PET-OMat-S (machine-learned potential) gives CuAlSn2O6 (R3) (at 8 GPa) a lowest optical phonon at the zone centre (negative if imaginary) of 84.38 cm⁻¹.
HSE06 predicts that cubic LiGaC (F$\bar{4}$3m, cubic) has a calculated band gap of 1.67 eV.
PBEsol gives rhombohedral Li$_4$BaP$_2$ (R$\bar{3}$m, rhombohedral) a static dielectric constant of 20.6.
HSE06+BSE gives monoclinic GeSSe (Cc, monoclinic) a binding energy of the lowest direct exciton of 0.458 eV, an energy of the lowest bright exciton of 2.859 eV and a refractive index at 589 nm with excitons of 2.817.